DFT results

r2SCAN+rVV10 predicts that P2₁/c La₂SiO₅ (100) deposited on Fm3̄m Ni (110) (remark: this method missed its lab check) has a static ε_zz of the film (z along the normal) of 13.3.

r2SCAN+rVV10 gives R3̄c LaAlO₃ (011̄2) deposited on Fm3̄m Ni (100) (remark: this method missed its lab check) a static ε_zz of the film (z along the normal) of 26.2.

r2SCAN+rVV10 gives Pbam PbZrO3(001), distorted by relaxation, on Fm-3m Pd(100) (remark: it rests on a soft mode; this method missed its lab check) a static ε_zz of the film (z along the normal) of 91.5.

r2SCAN+rVV10 gives I4̄2d SiO₂ (001) deposited on P4₂/mnm MoO₂ (001) (remark: this method missed its lab check) a static ε_zz of the film (z along the normal) of 4.03.

r2SCAN+rVV10 gives a-Si₃N₄ deposited on Si (111), slab 3 of 3 (remark: not checked against measurements) a static ε_zz of the film (z along the normal) of 7.87.

r2SCAN+rVV10 predicts that I4̄2d SiO₂ (001) (distorted by relaxation) deposited on I4/mmm WSi₂ (001) (remark: this method missed its lab check) has a static ε_zz of the film (z along the normal) of 4.09.

r2SCAN+rVV10 gives Pmc21 AlGaN2(010) on Im-3m Ta(100) (remark: this method missed its lab check) a static ε_zz of the film (z along the normal) of 8.76.

r2SCAN+rVV10 gives Pmc21 AlGaN2(100) on P63/mmc Ru(10-11) (remark: this method missed its lab check) a static ε_zz of the film (z along the normal) of 8.76.

r2SCAN+rVV10 gives Cmc21 Si2N2O(110) on Im-3m Mo(100) (remark: this method missed its lab check) a static ε_zz of the film (z along the normal) of 5.94.

r2SCAN+rVV10 predicts that Fm-3m MgO(100) on P-6m2 WN(10-10) (remark: this method missed its lab check) has a static ε_zz of the film (z along the normal) of 9.79.

r2SCAN+rVV10 predicts that P4/nmm LaOBr (001) deposited on Im3̄m Ta (110) (remark: this method missed its lab check) has a static ε_zz of the film (z along the normal) of 11.1.

r2SCAN+rVV10 gives Ia-3 Lu2O3(110) on Im-3m Ta(110) (remark: this method missed its lab check) a static ε_zz of the film (z along the normal) of 12.4.

r2SCAN+rVV10 predicts that Pnma YScO₃ (001) deposited on Im3̄m Ta (110) (remark: this method missed its lab check) has a static ε_zz of the film (z along the normal) of 23.9.

r2SCAN+rVV10 predicts that Pnma LaScO₃ (100) deposited on Pm3̄m FeCo (110) (remark: this method missed its lab check) has a static ε_zz of the film (z along the normal) of 28.0.

r2SCAN+rVV10 gives P63/m Si3N4(0001) on Fm-3m Ni(111) (remark: this method missed its lab check) a static ε_zz of the film (z along the normal) of 7.78.

r2SCAN+rVV10 predicts that C2/c Y₂SiO₅ (201̄) deposited on Fm3̄m CoSi₂ (111) (remark: this method missed its lab check) has a static ε_zz of the film (z along the normal) of 10.6.